DFT-PBEsol gives wurtzite GaSb [P63mc] (+1% biaxial strain in the (10-10) plane) an E(ε) − E(0) of 1.573 meV atom⁻¹ and a mean biaxial stress (tension positive) of 1.023 GPa.
PET-MAD-S 1.6 (machine-learned potential) predicts that vacancy-ordered double perovskite cesium hexachloroplatinate(IV) (ε_[111] = +0.5%, uniaxial) has an E(ε) − E(0) of 0.042 meV atom⁻¹ and a stress along the uniaxial loading direction (positive for tension) of 0.090 GPa.
MACE-MPA-0 (machine-learned potential) predicts that orthorhombic iron monoboride [#62] (ε_[001] = +0.5%, uniaxial) has an E(ε) − E(0) of 0.221 meV atom⁻¹ and a stress along the uniaxial loading direction (positive for tension) of 1.809 GPa.
PET-OMAD-S+D3(BJ) (machine-learned potential) predicts that tetragonal CaSn2ZnO4 (calcium tin zinc oxide) [#107] (ε_biax = -1% in the (001) plane) has an E(ε) − E(0) of 1.481 meV atom⁻¹ and a mean biaxial stress (tension positive) of -1.440 GPa.
PET-OMat-S (machine-learned potential) predicts that tetragonal Rh3PtNi2Al6 intermetallic [#99] (ε_biax = -1.5% in the (001) plane) has an E(ε) − E(0) of 2.993 meV atom⁻¹ and a mean biaxial stress (tension positive) of -2.523 GPa.
rigid-ion Morse (force field) predicts that magnesiochromite (magnesium chromite) (ε_[111] = -0.8%, uniaxial) (remark: not the ground state) has an E(ε) − E(0) of 0.497 meV atom⁻¹ and a stress along the uniaxial loading direction (positive for tension) of -1.875 GPa.
MEAM (force field) gives B2 CoFe [Pm-3m] (-2% uniaxial strain along [110]) an E(ε) − E(0) of 2.842 meV atom⁻¹ and a stress along the uniaxial loading direction (positive for tension) of -3.731 GPa.
DFT-PBEsol gives zinc blende indium monophosphide (ε_[001] = +1.6%, uniaxial) an E(ε) − E(0) of 1.174 meV atom⁻¹ and a stress along the uniaxial loading direction (positive for tension) of 0.943 GPa.
DFT-PBEsol predicts that Cd3In2GeO8 [Cm] (-1% biaxial strain in the (001) plane) has an E(ε) − E(0) of 1.248 meV atom⁻¹ and a mean biaxial stress (tension positive) of -1.461 GPa.
SevenNet-l3i5 (machine-learned potential) gives Y2Sc2InN5 [I4/mmm] (-0.5% biaxial strain in the (001) plane) an E(ε) − E(0) of 0.695 meV atom⁻¹ and a mean biaxial stress (tension positive) of -1.698 GPa.
rigid-ion Morse (force field) gives orthorhombic ordered Ge0.25Si0.75O2 [#71] (+4.5% [010]/[001] shear strain) an E(ε) − E(0) of 8.309 meV atom⁻¹ and a tangential stress of 6.841 GPa.
EAM (force field) predicts that orthorhombic Ni3Fe intermetallic [#59] (+3% (001) biaxial strain, out-of-plane dimension fixed) has an E(ε) − E(0) of 23.01 meV atom⁻¹ and a mean biaxial stress (tension positive) of 10.33 GPa.
DFT-PBE gives hexagonal caesium magnesium chloride [#194] (-3.6% (0001) biaxial strain, out-of-plane dimension fixed) an E(ε) − E(0) of 9.678 meV atom⁻¹ and a mean biaxial stress (tension positive) of -1.453 GPa.
PBEsol+D3 predicts that trigonal Cd5ZnO6 (cadmium zinc oxide) [#164] (ε_biax = +1.5% in the (0001) plane) has an E(ε) − E(0) of 3.298 meV atom⁻¹ and a mean biaxial stress (tension positive) of 2.886 GPa.
DFT-PBEsol gives SnSi4Ge5 [I-4] (-1.6% uniaxial strain along [001]) an E(ε) − E(0) of 1.769 meV atom⁻¹ and a stress along the uniaxial loading direction (positive for tension) of -1.515 GPa.
PBE+D3(BJ) predicts that Bi2SSeTe [R3m] (+1% biaxial strain in the (0001) plane, other dimensions held) has an E(ε) − E(0) of 1.882 meV atom⁻¹ and a mean biaxial stress (tension positive) of 1.056 GPa.